Task: estimate the r2SCAN+rVV10 result for RP-phase Sr4Zr3O10 ((001)-oriented film under 0% biaxial strain, space group P21/c) (remark: not checked against measurements; the Ruddlesden-Popper cell can't hold tilts that may lower it).
Answer: mean bond length of Sr 2.636 Å, shortest bond of Sr 2.430 Å, effective coordination number of Sr 7, largest displacement of Sr from its ideal site 0.19 Å, mean bond length of Zr 2.095 Å and shortest bond of Zr 2.082 Å

Q: What does r2SCAN+rVV10 give for the reaction SiH2Cl2(g) + NH2* → NH(SiH2Cl)* + HCl(g) (exchange with a surface group; the two bonds swap partners) at a surface In atom on InN(0001) surface with spectator H adatoms away from the reaction site (H coverage of 3/4 monolayer, adjacent In-H group, surface supercell of 1.30 nm²) (remark: the surface rearranged as it relaxed)?
A: The length of the new Si-N bond in the product is 1.67 Å.

Q: What does HSE06 ΔSCF on r2SCAN+rVV10 geometries give for a C atom (in C2H6GaO; bonded to 3 H and C) of the adsorbed product of the step O-GaEt2* + H2O → O-GaEt(OH)* + C2H6 (earlier: GaEt3 binds at O-H and loses Et as C2H6) on hydroxylated β-Ga2O3(010), with 5.8 terminal OH and 5.8 bridging OH per nm² (coverage 0.73 per nm²) (remark: its lab check passed, but had no case like this; the product may have lower forms)?
A: The core-level C 1s binding energy (from the vacuum level of the adsorbate-free surface, calibrated to one measured line) is 290.06 eV.

Q: What does DFT-HSE06 give for Ga vacancy (V_Ga) near the heterojunction of pseudomorphic In0.5Ga0.5As with InP(001) (in In0.5Ga0.5As, 8.1 Å from interface 1, bonded to 4 As atoms) (remark: one site in one model; a broken-symmetry spin state; this method missed its lab check)?
A: The effective correlation energy U (charge -2) is 0.32 eV.

Q: What does r2SCAN ΔSCF give for the Mg_In-P_In complex in zinc-blende InP in F-43m (charge +1, atom: Mg with 4 P at 2.48 to 2.63 Å, part of the defect) (remark: such values missed their lab check, which had only other elements; one k-point can split like atoms by about 0.3 eV; the frozen core may make Mg's shifts 10 to 20% too large)?
A: The core-level Mg 2p binding-energy shift (relative to Mg on In's site at charge -1) is 0.69 eV, the initial-state part of the Mg 2p shift (relative to Mg on In's site at charge -1) is 0.69 eV and the final-state (screening) part of the Mg 2p shift (relative to Mg on In's site at charge -1) is 0.00 eV.

Q: What does HISS give for C_Si near the 4H-SiC(1-100)/SiO2 interface (a-SiO2 side, 1.3 Å from interface 1, site with 4 O nearest neighbors) (remark: one site in one model; one charge is only metastable; the same calculation in HSE06 missed its lab check)?
A: The transition level above valence band of 4H-SiC (+1/0) is -0.14 eV.

Q: What does rev-vdW-DF2 give for the band of the bend of CH bonded to two C and Ru (the 5th highest in wavenumber of 6 such; 2 modes per cell) at the reacting site after the step O-H* + RuCp2 → O-Ru(C5H5)* + CpH on hydroxylated (-111)-oriented monoclinic HfO2 surface with 2.3 × 10¹⁴ terminal and 2.3 × 10¹⁴ bridging OH per cm² (supercell cross-section 1.3 nm²) (remark: such values missed their lab check in r2SCAN+rVV10; the product may have lower forms)?
A: The harmonic wavenumber (intensity-weighted mean) is 891 cm-1.

Q: What does LAK on r2SCAN geometries give for an In atom (with a share of the trapped electrons; neighbours O at 2.14, 2.19, 2.24 and 2.38 Å; nearest metal Zn at 2.84 Å; 1.81 Å from the defect) at an O vacancy holding one H (charge -1; as H on metal; the missing O was bonded to 2 In and 2 Zn; nearest metals Zn at 1.8 Å, In at 1.8 Å, Zn at 2.3 Å, In at 2.3 Å and Zn at 3.3 Å) in amorphous In-Zn oxide (In:Zn = 2:1) (remark: such values missed their lab check, which had only other elements; a learned potential made the glass; the structure isn't a minimum in HSE06; it may ionize in a larger cell; metals trap two of the electrons, and in HSE06 such forms are almost never as stable as charge +1)?
A: The quadrupole coupling C_Q of ¹¹⁵In is 287 MHz and the field-gradient asymmetry η is 0.31.

Q: What does BEEF-vdW on rescaled rev-vdW-DF2 geometries give for a single Pd dopant replacing a host atom 2.2 Å under the W(110) surface (remark: the same calculation in rev-vdW-DF2 missed its lab check on pure metals)?
A: The substitution energy (Pd taken from solid Pd, W returned to solid W) is 1.26 eV and the segregation energy (from the like site 4.4 Å deep, negative if this site is favored) is -0.08 eV.

Q: What does DFT-r2SCAN give for Ba-doped polar orthorhombic Hf0.5Zr0.5O2 (Pca2₁) with Ba on 3.12% of cation sites and charge-compensating vacancies on 1.56% of O sites (ε_xx = ε_yy = -1% referred to the polar phase's (111) plane, this phase's own lowest-energy orientation, one SQS realization, Zr16Hf15BaO63) (remark: not checked against measurements)?
A: The energy relative to the polar Pca21 film is 0.0 meV per formula unit.

Q: What does dielectric-dependent r2SCAN hybrid on r2SCAN geometries give for N_As substitutional defect at a 30° Shockley partial with Ga core in GaAs in F-43m (Burgers vector 1/6⟨112⟩, line along ⟨110⟩, glide plane (111), core structure: glide set, with its core atoms paired along the line, one defect per 16.0 Å of line) (remark: the same calculation in r2SCAN missed its lab check in Si)?
A: The binding energy to the dislocation (positive if they attract, charge 0) is 0.46 eV.

Q: What does DFT-r2SCAN give for a Ga atom (bonded to 4 O; 3.30 Å from the defect) at interstitial H (charge -1; as a hydroxyl; nearest metals Ga at 2.5 Å, Zn at 2.7 Å, Ga at 2.8 Å, Zn at 2.9 Å and In at 2.9 Å) in amorphous In-Ga-Zn oxide (In:Ga:Zn = 1:3:6) (remark: such values missed their lab check; a learned potential made the glass; metals trap two of the electrons, and in HSE06 such forms are almost never as stable as charge +1; includes a lasting rearrangement of the glass)?
A: The quadrupole coupling C_Q of ⁷¹Ga is -15.9 MHz and the field-gradient asymmetry η is 0.64.

Task: estimate the PBE0-D3(BJ)/SMD//B3LYP-D4 with no outer waters result for the aqueous conversion of [Zr(C6H5O)(OH)(H2O)6]²⁺ (dodecahedral, singlet, ligand bound by 1 phenolic O) to [Zr(C6H5O)(OH)(H2O)4]²⁺ (octahedral, singlet, ligand bound by 1 phenolic O) (balanced by liquid water; ligand, in any protonation state: phenolate) (remark: not checked against measurements).
Answer: standard Gibbs energy change at 25 °C -9.6 kJ/mol

Q: What does LAK on r2SCAN geometries give for an In atom (bonded to 6 O at 2.15 to 2.26 Å) in In-Ga-O in the amorphous phase (In:Ga at. ratio 1:1) (melt-quench model no. 6, without defects) (remark: such values missed their lab check, which had only other elements; a learned potential made the glass)?
A: The quadrupole coupling C_Q of ¹¹⁵In is 208 MHz.

Q: What does PBE0-D3(BJ)//ωB97X-D3(BJ) give for the reactant complex of the gas-phase abstraction TaH3Cp2 + NH2 → TaH2Cp2 + NH3 (multiplicity = 2) (remark: not checked against measurements; strong spin-orbit coupling is left out)?
A: The enthalpy at 298 K relative to the separated reactants is -15.3 kJ/mol.

Q: What does TASK give for a V_N–2H complex near the Al2O3/Al0.25Ga0.75N(0001) interface (1.5 Å inside Al0.25Ga0.75N from interface 1, Al2O3/Al0.25Ga0.75N on the (0001) Ga face) (remark: one site in one model; its depth differs with its charge; the same calculation in HSE06 missed its lab check)?
A: The transition level above valence band of Al0.25Ga0.75N (+3/+1) is 1.53 eV.